Calculated properties

gas-phase dissociative ionization e⁻ + Ru(EtCp)Me(CO) → Ru(EtCp)(CO) + CH3⁺ + 2 e⁻ / B2GP-PLYP-D3(BJ)//ωB97X-D3(BJ) (remark: not checked against measurements) / 0 K thermochemical limit for the reaction 12.38 eV
reaction InCl(OH)2(g) + e⁻ → In(OH)2⁻(g) + Cl(g) / ωB97M-V//ωB97X-D3(BJ) (remark: not checked against measurements) / 0 K thermochemical limit for the reaction 1.39 eV
gas-phase ion-pair formation e⁻ + SiH2(NMe2) → SiH(NMe2)⁺ + H⁻ + e⁻ / ωB97M-V//ωB97X-D3(BJ) (remark: not checked against measurements) / 0 K thermochemical limit for the reaction 9.37 eV
the gas-phase dissociative electron attachment e⁻ + ZrCpCl3 → ZrCl3 + Cp⁻ / ωB97M-V//ωB97X-D3(BJ) (remark: not checked against measurements) / 0 K thermochemical limit for the reaction 2.44 eV
electron-induced dipolar dissociation of gaseous TaHCl4 into Cl⁻ and TaHCl3⁺ / ωB97M-V//ωB97X-D3(BJ) (remark: not checked against measurements) / 0 K thermochemical limit for the reaction 7.73 eV
electron-induced dipolar dissociation of gaseous ReH3 into H⁻ and ReH2⁺ / PBE0-D3(BJ)//ωB97X-D3(BJ) (remark: not checked against measurements; a ground state's spin is unsure) / 0 K thermochemical limit for the reaction 9.56 eV
gas-phase dissociative ionization e⁻ + Ni(MeCp)F → NiF⁺ + MeCp + 2 e⁻ / r2SCAN-D4//ωB97X-D3(BJ) (remark: not checked against measurements) / 0 K thermochemical limit for the reaction 12.99 eV
the gas-phase dissociative electron attachment e⁻ + CrO2(OH) → CrO(OH)⁻ + O / CCSD(T)//ωB97X-D3(BJ) (remark: not checked against measurements; a large triples correction; spin-contaminated) / 0 K thermochemical limit for the reaction 3.93 eV
the gas-phase dissociative electron attachment e⁻ + SiH2(OiPr) → SiH2⁻ + OiPr / r2SCAN-D4//ωB97X-D3(BJ) (remark: not checked against measurements) / 0 K thermochemical limit for the reaction 2.54 eV
gas-phase ion-pair formation e⁻ + MoCpCl2 → MoCpCl⁺ + Cl⁻ + e⁻ / B2GP-PLYP-D3(BJ)//ωB97X-D3(BJ) (remark: not checked against measurements) / 0 K thermochemical limit for the reaction 6.87 eV
gas-phase ion-pair formation e⁻ + Me-amd → CH3NCCH3⁻ + NMe⁺ (rearranged) + e⁻, parent molecule: the neutral radical of the N,N'-dimethylacetamidinato ligand / r2SCAN-D4//ωB97X-D3(BJ) (remark: not checked against measurements) / 0 K thermochemical limit for the reaction 10.55 eV
electron-induced dipolar dissociation of gaseous H2S into H⁻ and SH⁺ / r2SCAN-D4//ωB97X-D3(BJ) (remark: not checked against measurements) / 0 K thermochemical limit for the reaction 13.46 eV